* TeMo$_3$O$_{12}$ (Pm, No. 6): DFT-r2SCAN (remark: doubtful: it includes the strain energy of another functional's geometry) heat of formation -1.7 eV/atom
* CoHfF$_6$ (Fm$\bar{3}$m, No. 225): r²SCAN+rVV10 heat of formation -3.3 eV/atom